First-principles data

CHGNet 0.3.0 (machine-learned potential) predicts that MgCdZnO3 (magnesium cadmium zinc oxide) (P3m1, no. 156) (-1.5% [1-100] uniaxial strain) (remark: without LO-TO splitting) has a highest-frequency Γ mode without LO–TO splitting of 526 cm-1.